Simulation summary

clean W(110) surface, Si2Cl6 adsorbed, 1.13 nm² periodic slab model; r²SCAN+rVV10 (remark: a lower, reacted state exists); shortest distance from the molecule's Cl to the surface's W 2.79 Å; net Bader charge of the adsorbed molecule -0.29 e